Calculated properties

DFT-PBEsol run on Mo4Al2CN in No. 164 (remark: doubtful: it includes the strain energy of another functional's geometry) finished: formation energy per atom = -0.2 eV/atom
optB88-vdW run on WSTe in No. 186, ultrathin sheet, N = 2 layers (remark: doubtful) finished: ionization energy = 3.2 eV
DFT-PBE run on ordered CdSe0.5Te0.5 in No. 1, neutral tellurium vacancy (V_Te) (site 1 of 3), supercell size: 24 atoms finished: theoretical widest DOS gap near the Fermi level EF = 0.865 eV, theoretical highest occupied to lowest unoccupied eigenvalue gap = 0.865 eV
DFT-PBEsol run on EuZn2P2 in P-3m1, (11-20) surface, 4.0 Å film finished: ionization energy = 3.4 eV
DFT-PBE run on HfNbN2 (11-20) surface in No. 164, 7.5 Å slab (remark: doubtful: it includes the strain energy of another functional's geometry) finished: surface energy γ = 2.6 J m⁻²
revPBE run on PtNiSi2 (100) surface in No. 31, 10.5 Å slab finished: E_vac − EF = 4.7 eV
PET-OMAD-S (machine-learned potential) run on ScInAl2N4 in No. 10, neutral indium-on-aluminum antisite defect (In_Al) (site 1 of 2), pure-element reservoirs, 32-atom supercell finished: formation enthalpy = 3.8 eV
DFT-r2SCAN run on MgCu2-type SrAl2 in Fd-3m, Ba substituting for Sr, 25% Ba finished: average DOS within approximately ±0.4 eV of the Fermi level = 0.483 states/eV per atom
DFT-PBEsol run on MgAl2O4 (magnesium aluminate) in No. 74 finished: unit-cell parameter a = 5.660 Å, lattice parameter b = 5.730 Å, c = 8.062 Å
DFT (LDA) run on TiMoTe4 in No. 187, vanadium-for-titanium substitution, 25% V-doped finished: average DOS within approximately ±0.4 eV of the Fermi level = 0.457 states/eV per atom, spin polarisation in the vicinity of the Fermi level = 14.64 %, total spin magnetic moment of the cell = 1.421 μ_B, maximum local spin moment = 0.958 μ_B
PBE0+D3(BJ)-ATM run on rutile (titanium dioxide), (110) facet, 9.7 Å slab finished: theoretical direct band gap = 3.655 eV; vs expt.: bulk TiO2 (rutile, P42/mnm): smallest direct gap 3.2 eV
revTPSS run on Zr3Ti3V2C4N4 in No. 10 finished: average DOS within approximately ±0.4 eV of the Fermi level = 0.400 states/eV per atom